Simulation summary

formula, case, functional, remark, result
gaseous PtI⁻, "singlet, anion of: platinum monoiodide", ωB97X-D3(BJ), -, ZPE 0.013 eV; vibrational constant ωe 214 1/cm
gaseous TiCl4(PH3)⁻, "doublet, anion of: tetrachloro(phosphine)titanium", ωB97X-D3(BJ), -, ZPE 0.874 eV
gaseous TiCpF3⁻, "doublet, anion of: (cyclopentadienyl)trifluorotitanium", ωB97X-D3(BJ), -, ZPE 2.436 eV
gaseous B(OH)2⁺, "singlet, cation of: dihydroxoboron", ωB97X-D3(BJ), -, ZPE 0.819 eV; lowest harmonic frequency 312 1/cm; maximum harmonic vibrational wavenumber 3811 1/cm
gaseous Ru(CO)4(N2), name: tetracarbonyl(dinitrogen)ruthenium, ωB97X-D3(BJ), -, ZPE 1.125 eV
gaseous RuCl3(OH)⁻, "quartet, anion of: trichloro(hydroxo)ruthenium", ωB97X-D3(BJ), -, ZPE 0.466 eV; lowest harmonic frequency 44 1/cm; maximum harmonic vibrational wavenumber 3853 1/cm
gaseous MoOBr⁻, "triplet, anion of: bromooxomolybdenum", ωB97X-D3(BJ), a ground state's spin is unsure, ZPE 0.084 eV
gaseous MgCl(SMe)⁻, "doublet, anion of: chloro(methanethiolato)magnesium", ωB97X-D3(BJ), -, ZPE 1.086 eV; lowest harmonic frequency 58 1/cm; maximum harmonic vibrational wavenumber 3143 1/cm
gaseous ZnCp2⁺, "doublet, cation of: bis(cyclopentadienyl)zinc", ωB97X-D3(BJ), -, ZPE 4.545 eV
gaseous Ru(CO)2(NH3)⁻, "doublet, anion of: amminedicarbonylruthenium", ωB97X-D3(BJ), -, ZPE 1.449 eV
gaseous PtF5, name: platinum pentafluoride, ωB97X-D3(BJ), -, ZPE 0.308 eV; lowest harmonic frequency 128 1/cm; maximum harmonic vibrational wavenumber 724 1/cm
gaseous Mo(EtCp)(CO)2⁻, "singlet, anion of: dicarbonyl(ethylcyclopentadienyl)molybdenum", ωB97X-D3(BJ), -, ZPE 4.337 eV